Simulation summary

the reaction Al(hfac)* → Al* + hfac* on Ru(0001) (hfac: hexafluoroacetylacetonate) was studied in rev-vdW-DF2 (remark: this method missed its lab check), where its activation barrier from the adsorbed reactant equals 1.39 eV.
the surface reaction SiBr2(CH3)2_ads → SiBr2CH3_ads + CH3_ads over Mo(110) was studied in rev-vdW-DF2 (remark: this method missed its lab check; the path may rise further; only an estimate, as no saddle converged; further bonds break past the saddle), where its activation barrier from the adsorbed reactant equals 0.13 eV and its energy of the transition state relative to the gas-phase reactant equals -0.82 eV.